DFT results

Formula; Space group; Case; Theory; Work function [eV]
AuPt; Cmmm, #65; (100)-oriented surface, 9.7-Å-thick slab; r²SCAN+SOC; 4.95